{"compound": "Zr2IrSn", "space_group": "Amm2, No. 38", "method": "r²SCAN", "formation energy per atom [eV per atom]": -0.7}
{"compound": "NaYIrH6", "space_group": "F-43m", "method": "r²SCAN", "first-step weight loss due to H2 release [%]": 0.33}
{"compound": "TiGe5", "space_group": "Cmcm, No. 63", "method": "r²SCAN", "net magnetic moment μ [Bohr magnetons per atom]": 0.0}
{"compound": "ordered Hf4.5Zr2.5GeO16", "space_group": "P1, No. 1", "method": "HSE", "calculated direct band gap [eV]": 5.32, "ρ [g/cm^3]": 8.11, "ΔE vs. competing phases [meV atom⁻¹]": 36}
{"compound": "Zn3ScN3", "space_group": "P6_3/mmc, No. 194", "system": "compare: mixture", "method": "BEEF-vdW", "DFT formation energy E_form (BEEF-vdW) [eV per atom]": -0.423, "standard deviation σ_BEEF of the formation energy E_f [eV per atom]": 0.169, "ensemble uncertainty of the reaction energy for formation from the competing phases [meV atom⁻¹]": 9, "proportion of ensemble members predicting it to be more stable than the competing-phase mixture [%]": 50}
{"compound": "Cs2HgSn", "space_group": "Cmcm, No. 63", "method": "r²SCAN", "atomic volume [Å^3/atom]": 47}
{"compound": "Ge3SiTe5", "space_group": "Pc, No. 7", "method": "r2SCAN+rVV10", "atomic volume [Å^3/atom]": 29}
{"compound": "ordered AgGa0.5Al0.5Te2", "space_group": "I-4, No. 82", "method": "r²SCAN", "net magnetic moment μ [Bohr magnetons per atom]": 0.0}